- cubic Mg2ZrRh [F-43m], neutral Va_Mg center (next to 4 Mg and 4 Zr), supercell of 32 atoms: r²SCAN average nearest-neighbor outward relaxation at the defect site -0.279 Å, maximum change in position of a host atom 0.745 Å
- monoclinic Ga5AlN2P4 [Cm], neutral Va_N center (site 1 of 2), supercell of 36 atoms: r²SCAN average nearest-neighbor outward relaxation at the defect site 0.059 Å, maximum change in position of a host atom 0.495 Å